Calculated properties

formula, symmetry, case, theory, remark, result
scandium aluminate perovskite(100) surface, Pnma, 10.4 Å film, mBEEF, -, ionization potential 6.89 eV
CoGe₂Ir(110) surface, Fm3̄m, 8.5 Å film, DFT (LDA), -, net moment 0.01 μB per atom
stannite copper iron tin sulfide, -, "Mn_Cu defect, 1 in 8", r²SCAN+rVV10, not the ground state; doubtful: it includes the strain energy of another functional's geometry, substitution energy -0.40 eV
Sr3AsSb, Pmmn, -, PET-OMAD-S+D3(BJ) (machine-learned potential), -, volume 32.7 Å³ per atom